DFT-PBEsol gives PdAu [R-3m] (+2.4% uniaxial strain along [1-100]) (remark: doubtful: the average over energy may be far from the value at the Fermi level itself, and can even change the other way) a density of electronic states g(E) within roughly 0.2 eV on either side of the Fermi level of 0.667 states/eV per atom.